First-principles data

PBEsol on HSE06 geometries run on ordered Hf₀.₅Zr₀.₅O₂ [Pc], defect pair of substitutional aluminum on the zirconium site and substitutional tungsten on the hafnium site, polar orthorhombic phase, Hf and Zr in alternate (001) planes, charge -1, spin 1, about C1 symmetry, nucleus: W with 7 O at 2.02 to 2.27 Å, part of the defect and with the most spin (remark: transition-metal guests' couplings missed their lab check; the orbital term is left out, and may be large; the isotropic part lacks core polarization) finished: dipolar hyperfine constant T(¹⁸³W) (A∥ = A_iso + 2T) = 8.47 MHz